Within optB88-vdW//rev-vdW-DF2, the reaction MoCp2Cl2* → Mo(cyclo[CCHCHCHCH])CpCl2* + H* on Mo(110) precovered with 9.1 NH per nm² (simulation cell of 1.75 nm² in the surface plane) (remark: the same calculation in rev-vdW-DF2 missed its lab check on clean surfaces' barriers; the layer has a lower arrangement that the search missed; the layer rearranges into a higher form than its reference, and a lower one may exist; the barrier may be too low, as DFT didn't follow the whole path; any barrier to entering the layer is left out) is found to have an energy of the transition state relative to the gas-phase reactant of -0.99 eV.